Calculated properties

wurtzite cadmium(II) selenide, Pd_Cd center by hybrid DFT (HSE06) => shortest Pd–Se separation, defect charge +1 2.50 Å, displacement of Pd from the lattice site in charge state +1 0.03 Å, shortest Pd–Se separation, defect charge 0 2.52 Å, displacement of Pd from the lattice site in charge state 0 0.12 Å, shortest Pd–Se separation, defect charge -1 2.50 Å, displacement of Pd from the lattice site in charge state -1 0.31 Å